First-principles data

| Crystal | Symmetry | Case | Functional | Average lattice parameter a referred to the host unit cell [angstrom] |
|---|---|---|---|---|
| W | Im-3m | ordered alloy with Zn on 1 of 16 W sites, neutral W15Zn cell of symmetry Pm-3m | DFT (PBEsol) | 3.146 |